[LAK] Cs4MoWO4S4 (C2) (remark: doubtful: it includes the strain energy of another functional's geometry): energy of mixing from Cs2MoO2S2 and Cs2WO2S2 in the C2/c structure = 0.031 meV/atom